* TiGaSi (space group Cmcm), -2.4% biaxial strain in the (001) plane: HISS density of states N(E) averaged over approximately EF ± 0.2 eV 0.295 states/eV per atom, E_strain 15.73 meV per atom, mean in-plane stress (negative in compression) -7.577 GPa
* ZrCoNiZn (space group F-43m, #216), uniaxially strained by +1% along [111]: PBEsol density of states N(E) averaged over approximately EF ± 0.2 eV 0.832 states/eV per atom, Fermi-surface average of vF 3.110 10⁵ m/s, E_strain 0.729 meV per atom, σ (uniaxial, tension positive) 1.816 GPa
* CdMoN2 (space group P63/mmc, #194): optPBE-vdW density of states N(E) averaged over approximately EF ± 0.2 eV 0.152 states/eV per atom
* Sm2Ag2ZnHgGa4 (space group C222): rVV10+U density of states N(E) averaged over approximately EF ± 0.2 eV 0.492 states/eV per atom, spin polarization around the Fermi energy -2.52 %, largest atomic spin magnetic moment 5.940 μB